Computed values

Iridium incorporated on the strontium sublattice (IrSr) in tausonite (SrTiO$_{3}$) was studied in r²SCAN with HSE06 band edges (remark: a further charge may be stable), where its highest stable charge state equals 5 e and its lower limit of the stable charge states equals -1 e. The 12 non-hydroxyl O atoms (those within 4 Å of the defect) at interstitial H (charge +1; as a hydroxyl; nearest metals Zn at 2.2 Å, In at 2.5 Å, Zn at 2.5 Å, In at 2.5 Å and In at 2.6 Å) in amorphous In-Ga-Zn oxide (In:Ga:Zn = 5:1:6) was studied in DFT-r2SCAN (remark: not checked against measurements; a learned potential made the glass; without the cell's charged background, about 0.2 eV higher per unit of positive charge), where its mean O 1s binding energy shift in the initial-state approximation, relative to the same atoms without the defect equals 0.17 eV. Those unreacted N-H bonds that were held in place (21 per cell) around the step N-H* + HfCp(NMe2)3 → N-Hf(C5H5)(NMe2)2* + HNMe2 on β-Si$_{3}$N$_{4}$(0001) with NH$_{2}$ and NH coverages of 6.0 and 6.0 nm⁻² (1.5 nm² surface cell) was studied in finite-field PBEsol (remark: not checked against measurements; the product may have lower forms; each bond is taken as a local mode), where its post-reaction IR intensity summed over their stretching modes, with the field perpendicular to the surface equals 184 km/mol. Within PBEsol on HSE06 geometries, the fluorine–fluorine complex (FO–FO) in bixbyite Y$_{2}$O$_{3}$ (charge -1, spin 1/2, about C1 symmetry, nucleus: O with 4 Y at 2.22 to 2.28 Å, 3.97 Å from the atom with the most spin) is found to have an a$_{iso}$(¹⁷O) of -10.5 MHz, a ¹⁷O dipolar hyperfine coupling T (A∥ = a$_{iso}$ + 2T) of -2.91 MHz and a local spin population from Voronoi analysis of 0.058 electrons.